Simulation summary

Ir2La6O [P21/c] by r2SCAN meta-GGA => N(EF) including spin-orbit coupling 0.73 per eV per atom, atomisation energy per atom including spin-orbit effects 5.42 eV atom⁻¹